Computed values

La$_{2}$FeIrSi$_{4}$ (Amm2) by r²SCAN => average Bader charge of La 1.47 e, average Bader charge of Fe -0.06 e, average Bader charge of Ir -1.89 e, average Bader charge of Si -0.25 e
MnCoNiAl (F-43m) by r²SCAN => average Bader charge of Mn 0.49 e, average Bader charge of Co -1.08 e, average Bader charge of Ni -1.26 e, average Bader charge of Al 1.84 e
LiSr$_{6}$Ru$_{2}$O$_{12}$ (C2/m) by r²SCAN => average Bader charge of Li 0.90 e, average Bader charge of Sr 1.60 e, average Bader charge of Ru 2.11 e, average Bader charge of O -1.23 e
LiCaIrH$_{6}$ (F-43m) by r²SCAN => average Bader charge of Li 0.91 e, average Bader charge of Ca 1.52 e, average Bader charge of Ir -0.13 e, average Bader charge of H -0.38 e
CaRhAs (P-62m) by r²SCAN => average Bader charge of Ca 1.36 e, average Bader charge of Rh -0.43 e, average Bader charge of As -0.93 e
Er(IO$_{3}$)$_{3}$·2H$_{2}$O (P-1) by r²SCAN+rVV10 => average Bader charge of Er 2.31 e, average Bader charge of H 0.64 e, average Bader charge of I 2.71 e, average Bader charge of O -1.18 e
YMg$_{3}$Pt$_{12}$ (P4/mmm) by r²SCAN => average Bader charge of Y 1.78 e, average Bader charge of Mg 1.66 e, average Bader charge of Pt -0.56 e
Ca$_{2}$MgAl$_{3}$ (R-3m) by r²SCAN => average Bader charge of Ca 1.27 e, average Bader charge of Mg 1.27 e, average Bader charge of Al -1.27 e
Pb$_{2}$NiTeO$_{6}$ (Fm-3m) by r²SCAN+U => average Bader charge of Pb 1.46 e, average Bader charge of Ni 1.43 e, average Bader charge of Te 3.45 e, average Bader charge of O -1.30 e
LiY$_{3}$Rh$_{2}$ (P-3m1) by r²SCAN => average Bader charge of Li 0.81 e, average Bader charge of Y 1.43 e, average Bader charge of Rh -2.55 e
Ca$_{4}$LaMg$_{5}$ (P4/mmm) by r²SCAN => average Bader charge of Ca 1.20 e, average Bader charge of La 0.66 e, average Bader charge of Mg -1.09 e
C$_{4}$H$_{10}$N$_{8}$O$_{6}$ (P-1) by r²SCAN+rVV10 => average Bader charge of C 1.45 e, average Bader charge of H 0.54 e, average Bader charge of O -0.79 e, average Bader charge of N -0.80 e
Tl$_{5}$Mg$_{3}$Br$_{12}$ (P-62m) by r²SCAN+rVV10 => average Bader charge of Tl 0.72 e, average Bader charge of Mg 1.72 e, average Bader charge of Br -0.73 e
Pb$_{8}$MnSi$_{6}$O$_{21}$ (R-3c) by r²SCAN+U => average Bader charge of Pb 1.42 e, average Bader charge of Mn 1.57 e, average Bader charge of Si 3.30 e, average Bader charge of O -1.56 e
Rb$_{2}$SnSe$_{2}$S (P-1) by r²SCAN+rVV10 => average Bader charge of Rb 0.82 e, average Bader charge of Sn 1.38 e, average Bader charge of Se -1.00 e, average Bader charge of S -1.01 e
HfPt$_{2}$Zn (I4/mmm) by r²SCAN => average Bader charge of Hf 1.86 e, average Bader charge of Pt -1.09 e, average Bader charge of Zn 0.32 e
Y$_{6}$Sb$_{2}$Te$_{3}$Se (C2/m) by r²SCAN+rVV10 => average Bader charge of Y 1.67 e, average Bader charge of Sb -1.89 e, average Bader charge of Te -1.49 e, average Bader charge of Se -1.78 e
Nb$_{3}$Al$_{2}$N (P4$_{1}$32) by r²SCAN => average Bader charge of Nb 0.65 e, average Bader charge of Al -0.12 e, average Bader charge of N -1.72 e
C4H6NiO6 (P21/c) by r²SCAN+U+rVV10 => average Bader charge of Ni 1.40 e, average Bader charge of H 0.28 e, average Bader charge of C 1.09 e, average Bader charge of O -1.24 e
La6Ge2Te3Se (C2/m) by r²SCAN+rVV10 => average Bader charge of La 1.56 e, average Bader charge of Ge -1.92 e, average Bader charge of Te -1.35 e, average Bader charge of Se -1.46 e
Cs2Ag2SeS (P21/m) by r²SCAN+rVV10 => average Bader charge of Cs 0.80 e, average Bader charge of Ag 0.13 e, average Bader charge of Se -0.89 e, average Bader charge of S -0.98 e
K4BiIn3O8 (R-3m) by r²SCAN => average Bader charge of K 0.82 e, average Bader charge of Bi 1.82 e, average Bader charge of In 1.86 e, average Bader charge of O -1.34 e
Sc3Ag2Al (P4/mmm) by r²SCAN => average Bader charge of Sc 1.47 e, average Bader charge of Ag -1.53 e, average Bader charge of Al -1.35 e
LaPdZn$_{3}$ (P6$_{3}$/mmc) by r²SCAN => average Bader charge of La 1.35 e, average Bader charge of Pd -0.68 e, average Bader charge of Zn -0.22 e